Computed values

PBEsol ΔSCF on r²SCAN+rVV10 geometries run on hydroxylated monoclinic ZrO2(-111), with 4.5 bridging OH per nm², Cl atom (bonded to Si, and to Zr of the surface; one of 2 alike) of intact adsorbed SiHCl3, coverage 0.75 per nm² (remark: not checked against measurements; at best metastable, as a reacted form is lower; a bond of the surface opens) finished: core-level Cl 2p3/2 binding-energy shift (relative to Cl bonded to Si in gaseous SiHCl3) = -3.28 eV
transition-state theory with Eckart tunneling on r²SCAN-D4//ωB97X-D3(BJ) run on gas-phase proton-transfer reaction Ga(C2H5)I2 + HI → GaI3 + C2H6 (remark: the same calculation in ωB97M-V missed its lab check on rates) finished: log10 of the rate constant in cm³ molecule⁻¹ s⁻¹ (100 °C, high-pressure limit) = -18.2, log10 of the rate constant in cm³ molecule⁻¹ s⁻¹ (200 °C, high-pressure limit) = -17.4, log10 of the rate constant in cm³ molecule⁻¹ s⁻¹ (300 °C, high-pressure limit) = -16.7, log10 of the rate constant in cm³ molecule⁻¹ s⁻¹ (400 °C, high-pressure limit) = -16.3
PBE0-D3(BJ)/SMD//B3LYP-D4 with no outer waters and a literature proton hydration energy run on acid ionization [Pt(C3H2O4)(H2O)2](aq) ⇌ H⁺(aq) + [Pt(C3H2O4)(OH)(H2O)]⁻(aq), ligand, in any protonation state: malonate (remark: the same calculation in ωB97M-V/SMD missed its lab check; the method's mean absolute error on like measurements is 4.1 log units; a structure keeps a stray imaginary mode) finished: pKa at 25 °C = 5.5
one-shot HSE06 on r²SCAN+rVV10 orbitals and geometries run on free-standing brookite TiO2(111) slab with 4 cation layers, reference cell for hkl: 9.2 × 5.4 × 5.1 Å, adsorbate loading per face: 7 H2O per 74 Å² (remark: not checked against measurements; some molecules are loosely bound and turn easily; sensitive to the arrangement of H; one-shot gaps come out too wide in this compound; the k-mesh can miss a band edge) finished: electron affinity (from the bulk band edge, mean of both faces) = 3.40 eV
transition-state theory on HSE06-D3(BJ)//r²SCAN+rVV10 with a ωB97M-V cluster correction run on α-cristobalite SiO2(101) with a single-silanol density of 4.9 nm⁻², reaction Zn-O-H* + ZrCl4 → Zn-O-ZrCl3* + HCl (next cycle's ligand exchange; following O-H* + ZnMe2 → O-ZnMe* + CH4 and then O-ZnMe* + H2O → O-Zn(OH)* + CH4; the grafted Zn is bonded to one O and one OH of the surface), 1.63 nm² surface cell (remark: r2SCAN+rVV10 missed its lab check on barriers; the products lie above the transition state) finished: log10 of the rate constant of crossing the barrier in s⁻¹ (from the adsorbed state, 100 °C) = -4.1, log10 of the rate constant of crossing the barrier in s⁻¹ (from the adsorbed state, 200 °C) = -0.4, log10 of the rate constant of crossing the barrier in s⁻¹ (from the adsorbed state, 300 °C) = 2.0, log10 of the rate constant of crossing the barrier in s⁻¹ (from the adsorbed state, 400 °C) = 3.7
HSE06 run on monoclinic HfO2 in P21/c, Al on Hf's site next to interstitial Cu, charge -1, spin 1/2, about C1 symmetry, nucleus: Cu with 2 O at 1.92 to 1.95 Å, 1 Al at 2.53 Å and 3 Hf at 2.60 to 2.84 Å, part of the defect and with the most spin (remark: this charge is never the stable one) finished: net spin on the atom (in its Voronoi cell) = 0.255 electrons, net s spin on the atom (in its PAW sphere) = 0.067 electrons, net p spin on the atom (in its PAW sphere) = 0.035 electrons, net d spin on the atom (in its PAW sphere) = -0.006 electrons
HSE06-D3(BJ)//r²SCAN+rVV10 with a CCSD(T) cluster correction run on stepped silicon (001)-(2×1) surface, rebonded SB edge structure, all other surface sites capped by H, reaction CH3* + H* → CH4(g) (recombinative desorption) at the two atoms of the upper terrace's last dimer (Si-CH3 and Si-H), surface cell area 4.73 nm² (remark: r2SCAN+rVV10 missed its lab check on barriers; a bare dimer is flat rather than buckled in some state) finished: activation barrier = 3.09 eV
LAK on r²SCAN geometries run on amorphous 3:2:1 indium-gallium-zinc oxide, O atom (bonded to 2 In and 2 Zn; to 3 In and 2 Zn without the defect; 2.54 Å from the defect) at an O vacancy holding one H (charge +1; as H on metal; the missing O was bonded to 1 In, 1 Ga and 1 Zn; nearest metals Ga at 1.8 Å, Zn at 1.9 Å, In at 2.3 Å, Ga at 3.2 Å and Ga at 3.5 Å) (remark: such values missed their lab check; a learned potential made the glass) finished: quadrupole coupling C_Q of ¹⁷O = -1.52 MHz
r²SCAN+rVV10 run on N2 adsorbed on bare bixbyite-structured In2O3(111), adsorbed as the whole molecule, 0.56 per square nanometre finished: net Bader charge on the adsorbate = -0.01 e, vacuum level shift on adsorption = -0.08 eV
r²SCAN+rVV10 on rescaled r²SCAN geometries run on AuAl2 (purple plague) in Fm-3m, P interstitial defect (P_i), most stable site, P replaces Au and kicks it off its lattice site, P bonded to 8 Al, displaced Au off-lattice, P referenced to P2 gas (remark: not checked against measurements; the lowest interstitial has a host atom off its site, which may take a high barrier to reach; in the undisturbed crystal it would dissolve less, bind to vacancies more strongly and perhaps move faster) finished: solution energy (without zero-point energy) = 0.53 eV, solution energy (with zero-point energy from r2SCAN) = 0.54 eV
transition-state theory with Eckart tunneling on ωB97M-V//ωB97X-D3(BJ) run on MoO2I2(g) + CH3CH(CH3)OH(g) → MoO2(CH3CH(CH3)O)I(g) + HI(g) (remark: this method missed its lab check on rates) finished: log10 of the reaction probability per collision (100 °C, high-pressure limit) = -10.4, log10 of the reaction probability per collision (200 °C, high-pressure limit) = -9.5, log10 of the reaction probability per collision (300 °C, high-pressure limit) = -9.0, log10 of the reaction probability per collision (400 °C, high-pressure limit) = -8.6
rev-vdW-DF2 run on Mo(NH2)(CO)4* on the Mo/N-terminated β-Mo2N(001) surface (remark: a ligand is bound by another atom than usual) finished: net Bader charge on the adsorbate = -1.83 e, work function change on adsorption (one adsorbate per 1.62 nm²) = 0.38 eV
harmonic transition-state theory on rev-vdW-DF2 run on reaction AlCpCl2* → AlCl2* + (Cp)* on Al/Cu-terminated θ-CuAl2(101) (remark: this method missed its lab check on barriers) finished: log10 of the forward rate constant in s⁻¹ (200 °C) = 6.7, log10 of the forward rate constant in s⁻¹ (300 °C) = 7.7, log10 of the forward rate constant in s⁻¹ (400 °C) = 8.5, log10 of the backward rate constant in s⁻¹ (300 °C, per site at unit coverages) = 9.0, log10 of the reaction probability per collision from the gas (300 °C) = 0.0
r²SCAN+rVV10 run on FE PbZr0.5Ti0.5O3 (tetragonal, P4mm, (001) orientation) between the Co-terminated faces of two CoAl(001) electrodes shorted together, 17 cation planes thick, ending in (Zr,Ti)O2, ordered alloy, CsCl-type CoAl strained to fit the film, abrupt single-domain model, at the interface that the polarization points toward (remark: not checked against measurements) finished: areal density of contacts from the film's Ti to the electrode's Al = 3.1 per nm², shortest length of contacts from the film's Ti to the electrode's Al = 3.02 Å, mean length of contacts from the film's Ti to the electrode's Al = 3.02 Å
HSE06 on r²SCAN+rVV10 geometries run on polar orthorhombic (Pca21) HfO2 with La on 6.25% of the cation sites and Nb on 6.25% of the cation sites, epitaxially strained to the (001) plane of the polar phase at -2% biaxial strain, in its own lowest-energy orientation, single Hf28La2Nb2O64 SQS (remark: not checked against measurements) finished: highest filled level relative to the polar Pca21 film's (aligned at the anions) = -0.05 eV, lowest empty level relative to the polar Pca21 film's (aligned at the anions) = -0.08 eV
r²SCAN with HSE06 band edges run on ordered Hf0.5Zr0.5O2 in Cmmm, substitutional Pt impurity at the Hf site (Pt_Hf), dopant-favourable growth limit, (Δμ_Pt, Δμ_Hf) = (0, -9.21) eV with respect to the elements (remark: the host itself is unstable; the chemical potentials are unsure; not checked against measurements) finished: formation energy with Fermi level at valence band top (charge +2) = -1.01 eV, formation energy with Fermi level at valence band top (charge +1) = -0.37 eV, formation energy with Fermi level at valence band top (charge 0) = 0.68 eV, formation energy with Fermi level at valence band top (charge -1) = 3.92 eV, formation energy with Fermi level at valence band top (charge -2) = 7.31 eV, formation energy with Fermi level at valence band top (charge -3) = 11.75 eV